one Zr atom on free-standing monolayer 1H-WS2 with two neighbouring empty S columns, where it lands, in a periodic sheet of 77 atoms / r²SCAN+rVV10 / highest occupied molecular orbital (HOMO) energy with respect to the vacuum on the atom's side of the sheet -5.25 eV / bottom empty electronic level, measured from the vacuum level on the side where the atom sits -4.30 eV